Computed values

With rev-vdW-DF2, we obtain for Al(CH3)3F_ads + RuOF3_ads → Al(CH3)2F_ads + RuO(CH3)F3_ads over Ru(0001) (remark: this method missed its lab check; a bond is so stretched that an adsorbate may be little more than its pieces; a pose with a barely broken bond is lower; the barrier may be far too high, as the path may not begin at the reactant's lowest pose; the path may not begin at the reactant's pose; only an estimate, as no saddle converged; a reactant or product has no intact minimum) a transition-state energy relative to the separately adsorbed reactants of 2.21 eV.